An O atom (of a hydroxyl; neighbours Zn at 2.01 Å (which has 4 O), In at 2.21 Å (6 O), In at 2.22 Å (6 O); H at 0.984 Å; 0.98 Å from the defect) at interstitial H (charge +1; as a hydroxyl; nearest metals Zn at 2.4 Å, Ga at 2.5 Å, In at 2.7 Å, In at 2.7 Å and In at 3.0 Å) in amorphous In-Ga-Zn oxide (In:Ga:Zn = 5:1:6) was studied in r²SCAN (remark: not checked against measurements; a learned potential made the glass; includes a lasting rearrangement of the glass; without the cell's charged background, about 0.2 eV higher per unit of positive charge; with the core hole its sign may differ), where its initial-state ΔBE(O 1s) vs. the O mean in the defect-free film equals 1.11 eV and its defect-induced initial-state shift in the O 1s binding energy of the same atom equals 0.60 eV.
An O atom (bonded to 2 In and 1 Ga; 3.22 Å from the defect) at interstitial H (charge -1; as H on metal; nearest metals In at 1.8 Å, In at 2.2 Å, Ga at 3.0 Å, Zn at 3.6 Å and In at 3.7 Å) in amorphous mixed oxide of indium, gallium and zinc in the atomic proportions 3:2:1 was studied in r²SCAN (remark: not checked against measurements; a learned potential made the glass; usually not the lowest form at this charge; includes a lasting rearrangement of the glass; without the cell's charged background, about 0.2 eV higher per unit of positive charge; with the core hole its sign may differ), where its initial-state ΔBE(O 1s) vs. the O mean in the defect-free film equals 0.04 eV and its defect-induced initial-state shift in the O 1s binding energy of the same atom equals 0.06 eV.